| Crystal | Symmetry | Case | Theory | Remark | Result |
|---|---|---|---|---|---|
| Ca3Al8RhO16 | Cm | - | PBE0 | the magnetic order is undecided | net spin moment 0.1 μ_B/atom |
| Cs2Mo9Te10 | R-3 | - | r2SCAN meta-GGA | - | atomic volume 30 Å³ per atom |
| M'-YTaO4 | P2/c | Ba on Y's site | the study of a defect (r2SCAN, along one configuration coordinate) | - | defect luminescence FWHM at 300 K 0.66 eV; Huang–Rhys parameter S of the defect center 22.1 |
| AgTaWO6 | R3 | - | r2SCAN meta-GGA | - | K0 140 GPa |
| BiIn11W12O48 | Cmmm | - | r2SCAN+U | the magnetic order is undecided | net spin moment 0.2 μ_B/atom |
| DyPdAuSi2 | I-4m2 | (101) face | r2SCAN meta-GGA | - | surface energy σ 1.5 J m-2 |
| MgMo2O4 | Fd-3m | (100) face | r2SCAN+U+rVV10 | - | surface energy σ 1.9 J m-2 |
| Bi12SnO20 | I23 | interstitial nitrogen (N_{i}) | r2SCAN, against HSE06's band edges | - | donor energy level below the bottom of the conduction band 1.66 eV; acceptor ionization energy 2.05 eV; ionisation energy of the defect's deepest level with respect to the closer band edge 1.66 eV |
| Mo3Ni | Pm-3n | (221) face, non-spin-polarized | r2SCAN meta-GGA | - | work function 4.1 eV |
| La4ThBi5 | I4/m | - | r2SCAN+rVV10 | 100% if the elements aren't told apart | largest {hkl} Wulff area fraction 66 % |
| Ca7Ge6 | Pnma | - | r2SCAN meta-GGA | - | calculated VBM–CBM gap 0.0 eV |
| Pd2Cu5Al | Pbam | - | r2SCAN meta-GGA | - | formation energy -0.3 eV atom⁻¹ |
| Mg2Pd5Bi | Pbam | - | r2SCAN meta-GGA | - | density ρ 9.93 g/cc; energy relative to competing phases -12 meV/atom; cohesive energy 3.80 eV atom⁻¹; density of states at the Fermi level 0.39 per eV per atom |
| Mn3FeAl4 | P4/mmm | - | r2SCAN meta-GGA | - | net spin moment 0.1 μ_B/atom |
| Ag3SbSe4 | I-42m | - | HSE06 hybrid DFT | - | calculated smallest valence-to-conduction band separation at the same k-point 0.51 eV; calculated band gap including spin-orbit coupling 0.42 eV |
| FeSc7W12O48 | P1 | - | r2SCAN meta-GGA | - | K0 35 GPa |